Simulation summary

With harmonic transition-state theory on r2SCAN+rVV10//rev-vdW-DF2, we obtain for breakdown of Al(CH2CHCH2)I already adsorbed on Al/Co-terminated CoAl(110) into AlI* and CH2CHCH2* (remark: the same calculation in rev-vdW-DF2 missed its lab check on barriers; an earlier saddle may be higher; the slab's lower magnetic state isn't used) a log10 k_fwd (s⁻¹) at 200 °C of 8.8, a log10 k_fwd (s⁻¹) at 300 °C of 9.6, a log10 k_fwd (s⁻¹) at 400 °C of 10.1 and a log10 of the reverse rate coefficient in s⁻¹ per surface site at 300 °C, for unit coverages of the reacting species of 8.5. With harmonic transition-state theory on optB88-vdW//rev-vdW-DF2, we obtain for the reaction SiFCH3* → SiCH3* + F* on Si-terminated IrSi(011) (axes b < a < c) (remark: the same calculation in rev-vdW-DF2 missed its lab check on barriers) a log10 k_fwd (s⁻¹) at 200 °C of 7.1, a log10 k_fwd (s⁻¹) at 300 °C of 8.1, a log10 k_fwd (s⁻¹) at 400 °C of 8.8 and a log10 of the reverse rate coefficient in s⁻¹ per surface site at 300 °C, for unit coverages of the reacting species of 8.3. Calculations on the reaction Ru(tmm)* → Ru(CH2C(CH)CH2)* + H* on Ru(10-15) (tmm: trimethylenemethane) with harmonic transition-state theory on r2SCAN+rVV10//rev-vdW-DF2 (remark: the same calculation in rev-vdW-DF2 missed its lab check on barriers) yield a log10 k_fwd (s⁻¹) at 200 °C of 7.5, a log10 k_fwd (s⁻¹) at 300 °C of 8.4, a log10 k_fwd (s⁻¹) at 400 °C of 9.0 and a log10 of the reverse rate coefficient in s⁻¹ per surface site at 300 °C, for unit coverages of the reacting species of 5.7. Calculations on the formation of NH2* and HBr* from NH3* and Br* on the (001) facet of β-Mo2N terminated by both molybdenum and nitrogen with harmonic transition-state theory on rev-vdW-DF2 (remark: this method missed its lab check on barriers; the program warned about an electronic state) yield a log10 of the forward rate constant in s⁻¹ at 200 °C, per site at unit coverages of -8.1, a log10 of the forward rate constant in s⁻¹ at 300 °C, per site at unit coverages of -4.7 and a log10 of the forward rate constant in s⁻¹ at 400 °C, per site at unit coverages of -2.2.